Pd3AgCu2 (P-3m1), sheared by +3.6% between the [11-20] and [0001] axes / GGA-PBEsol / electronic DOS in a window of about ±0.2 eV centered on the Fermi energy 0.485 states/eV per atom / strain-induced change in total energy 2.972 meV atom⁻¹ / τ 1.907 GPa
CaGa3Al (I4mm), at 8 GPa / GGA-PBEsol / electronic DOS in a window of about ±0.2 eV centered on the Fermi energy 0.178 states/eV per atom
MnCoPtAl (F-43m) / LDA / electronic DOS in a window of about ±0.2 eV centered on the Fermi energy 0.393 states/eV per atom / average electron speed at the Fermi level 4.771 10⁵ m/s / electron spin polarization in an energy window around E_F 8.28 % / maximum site-projected spin moment 3.354 μ_B
AuInSn (P63mc) / LDA (VWN) / electronic DOS in a window of about ±0.2 eV centered on the Fermi energy 0.459 states/eV per atom
LaAgNiZn (R3m) / GGA-PBEsol / electronic DOS in a window of about ±0.2 eV centered on the Fermi energy 0.646 states/eV per atom / average electron speed at the Fermi level 4.304 10⁵ m/s / modulus of rigidity (Hill average) 27.19 GPa / modulus of elasticity (Hill average) 73.40 GPa / stiffness matrix element C11 128.7 GPa / stiffness matrix element C12 70.72 GPa
HfTaNbSi6 (P2) / r²SCAN / electronic DOS in a window of about ±0.2 eV centered on the Fermi energy 0.209 states/eV per atom
TaNb3Mo4 (Pmmm) / HISS (remark: doubtful) / electronic DOS in a window of about ±0.2 eV centered on the Fermi energy 0.527 states/eV per atom
Mg4CuGa (I422), -1.5% isotropic strain within the (100) plane / r²SCAN+SOC / electronic DOS in a window of about ±0.2 eV centered on the Fermi energy 0.357 states/eV per atom / mean in-plane stress (negative in compression) -0.879 GPa
Cu3Ti (Fm-3m) / LDA / electronic DOS in a window of about ±0.2 eV centered on the Fermi energy 0.721 states/eV per atom / average electron speed at the Fermi level 3.360 10⁵ m/s
nickel ditelluride (Pnnm) / r²SCAN / electronic DOS in a window of about ±0.2 eV centered on the Fermi energy 0.573 states/eV per atom
PbSn (P-6m2) / HSE / electronic DOS in a window of about ±0.2 eV centered on the Fermi energy 0.084 states/eV per atom
Ti6N (P-31m) / HSE / electronic DOS in a window of about ±0.2 eV centered on the Fermi energy 0.438 states/eV per atom / modulus of rigidity (Hill average) 94.31 GPa / modulus of elasticity (Hill average) 234.6 GPa / stiffness matrix element C11 281.4 GPa / stiffness matrix element C12 89.57 GPa / stiffness matrix element C13 78.73 GPa
Ir4NiAu (P4/mmm) / GAM / electronic DOS in a window of about ±0.2 eV centered on the Fermi energy 1.308 states/eV per atom
FeSi-type PtAl, (111) in-plane biaxial strain of +1.6%, no out-of-plane cell relaxation / HSE / electronic DOS in a window of about ±0.2 eV centered on the Fermi energy 0.164 states/eV per atom / strain-induced change in total energy 10.14 meV atom⁻¹ / mean in-plane stress (negative in compression) 6.775 GPa
CdSn3Se4 (P4/mmm) / WC / electronic DOS in a window of about ±0.2 eV centered on the Fermi energy 0.112 states/eV per atom
RuRhCdSn (F-43m) / r²SCAN+rVV10 / electronic DOS in a window of about ±0.2 eV centered on the Fermi energy 0.329 states/eV per atom / average electron speed at the Fermi level 7.048 10⁵ m/s